formula	space group	method	rigidity modulus [GPa]	elastic modulus [GPa]
ordered Ga0.5Al15.5Sb19	R3	r2SCAN+rVV10	28	72
Lu3AsS3	Pm-3m	r2SCAN+rVV10	61	147
Zr4ON3	Pm-3m	r2SCAN meta-GGA	137	348
orthorhombic LaInO3	Pnma	r2SCAN meta-GGA	63	167
SrMg6Al6Ti2O20	R-3	r2SCAN+U	98	247
NaCdAlF6	P6322	r2SCAN+rVV10	31	82
Zn7OsW8O32	P2	r2SCAN+U	60	160
CsPa3O2N4	P-3m1	r2SCAN+rVV10	56	147
AsTeS2	P1	r2SCAN+rVV10	5	13
HoIrIn	P-62m	r2SCAN meta-GGA	39	105
Na6O(SO4)2	Fm-3m	r2SCAN meta-GGA	24	62
Li2SnGeS4	Cm	r2SCAN meta-GGA	17	44